Computed values

crystal  space group  system  theory  calculated energy gap [eV]
(112̄0)-oriented InSnRbCl₆ surface  P312  slab thickness = 10.6 Å  HSE06  4.2
CrP₄  C2/c  -  r2SCAN  0.0
(100)-oriented AuAsO₃ surface  C2/m  slab thickness = 4.8 Å  HSE06  2.4
(100)-oriented BaLi₂GeO₄ surface  I4̄2m  slab thickness = 13.4 Å  PBEsol  3.1
AgRbS₃  -  thin (001)-oriented layer, slab thickness of about 10 Å, indexed in the ordered cell, S atoms nearest the surface replaced with O  sX-LDA  1.6
Al₄RhNi  P4/mmm  -  vdW-DF-cx  0.0
InNbTa  I4mm  -  r2SCAN+rVV10+SOC  0.0
In₂Pt₂Sr  P2₁/m  -  HSE06  0.0
MnCo3B2  Fmm2  (110) surface, 5.4 Å film  PBEsol+DMFT  0.0
Bi₃SnAu₃  R3̄  -  HSE06  0.0
AlGa₂InSe₆  C2/c  -  HSE12  1.3
(110)-oriented Al₄AgNi₃ surface  P4/mmm  slab thickness = 8.1 Å  r2SCAN  0.0
PbCdNaKS₄  C2  -  LDA  1.2
(010)-oriented Al₅Ru₆Ti surface  Cmmm  slab thickness = 19.0 Å  PBEsol  0.0
Ga₄S₃Te₃  Cm  -  rVV10  0.0
Ca2PtAu  P21/m  (010) surface, 4.4 Å film  r2SCAN+SOC  0.0